[PBE+D3(BJ)] S₂Se₄Sn₃ (space group Cm) (remark: doubtful): hole mass (harmonic mean over directions) = 0.574 m_e
[DFT (PBE)] Ca4BiSbO (space group Cmcm): hole mass (harmonic mean over directions) = 0.217 m_e, energy of mixing from Ca4Sb2O and Ca4Bi2O in the I4/mmm structure = 0.968 meV/atom
[RPBE] BaCa2As2 (space group Cmc21): hole mass (harmonic mean over directions) = 0.402 m_e
[DFT (LDA)] GeO₆SiZr (space group P2) (remark: doubtful): hole mass (harmonic mean over directions) = 2.598 m_e
[GLLB-SC] Hf2SSe3 (space group Pm): hole mass (harmonic mean over directions) = 0.319 m_e
[PBE+D3(BJ)] brucite H₂MgO₂, freestanding sheet, 1L nanosheet: hole mass (harmonic mean over directions) = 1.126 m_e
[DFT (PBEsol)] La₃LuO₁₄Zr₄ (space group R3̄m) (remark: doubtful): hole mass (harmonic mean over directions) = 0.873 m_e
[AM05] IPZr (space group P3m1), freestanding sheet, thickness of 2 layers: hole mass (harmonic mean over directions) = 0.363 m_e
[DFT (PBE)] BaO₆SrTi₂ (space group Fm3̄m) (remark: doubtful): hole mass (harmonic mean over directions) = 1.142 m_e
[DFT (PBEsol)] BN (space group P6̄m2), freestanding sheet, thickness of 2 layers: hole mass (harmonic mean over directions) = 1.298 m_e
[DFT (PBE)] Br₂ClCs₂I₃Sn (space group Fmm2) (remark: doubtful): hole mass (harmonic mean over directions) = 0.840 m_e
[DFT (PBEsol)] I₃PbTl (space group Cmcm) (remark: doubtful): hole mass (harmonic mean over directions) = 0.637 m_e